DFT results

1. hydroxylated (101) face of α-cristobalite SiO2 with 4.9 OH nm⁻² present as single silanols, band of the C-H stretch of CH2 bonded to C and N (the 2nd highest in wavenumber of 3 such; one mode per cell) at the reacting site after the step O-H* + SiMe3(NC4H8) → O-SiMe2(NC4H8)* + CH4, 1.6 nm² cell: PBEsol (remark: not checked against measurements; the product may have lower forms) IR intensity per cell with the field normal to the surface 0.2 km/mol
2. clean α-Al2O3(0001) surface, band of the antisymmetric C-H stretch of CH3 bonded to N (the lower in wavenumber of 2 such; 2 modes per cell) at the reacting site after the step SiMe2(NMe2)2 → SiMe2(NMe2)* + NMe2*, 1.4 nm² cell: rev-vdW-DF2 (remark: not checked against measurements; other bonds also changed, which the equation doesn't show; the product may have lower forms) IR intensity per cell with the field normal to the surface 4.4 km/mol
3. β-Si3N4(0001) covered with NH2 (6.0 nm⁻²) and NH (6.0 nm⁻²), band of the antisymmetric N-H stretch of NH2 bonded to Hf (the higher in wavenumber of 2 such; one mode per cell) at the reacting site after the step N-H* + N-Hf(NH2)3* → (N)2Hf(NH2)2* + NH3 (earlier: HfCl4 binds at N-H and loses Cl as HCl, then NH3 replaces the grafted group's Cl with NH2, releasing HCl (three times)), 1.5 nm² cell: rev-vdW-DF2 (remark: not checked against measurements; the product may have lower forms) IR intensity per cell with the field normal to the surface 0.3 km/mol
4. Si(110) slab with H atoms on the remaining surface sites, band of the antisymmetric deformation of CH3 bonded to Ga (mixed with the antisymmetric deformation of CH3 bonded to Si; 4 modes per cell) at the reacting site after the step Ga(CH3)3(g) → Ga(CH3)2* + CH3* (at two bonded surface atoms (bare Si and bare Si)), 1.3 nm² cell: r²SCAN+rVV10 (remark: not checked against measurements; the product may have lower forms) IR intensity per cell with the field normal to the surface 0.7 km/mol
5. amorphous InGaZnO4 with 6.9 OH per nm², band of the bend of OH bonded to Ga and In (the 2nd highest in wavenumber of 3 such; one mode per cell) at the reacting site after the step O-H* + O-AlCl2* → (O)2AlCl* + HCl (earlier: AlCl3 monomer binds at O-H and loses Cl as HCl), 1.2 nm² cell: PBEsol (remark: not checked against measurements; one small patch, and a learned potential made the glass; other bonds also changed, which the equation doesn't show; the product may have lower forms; rough, from few k-points) total in-plane IR intensity per cell (both components added) 27 km/mol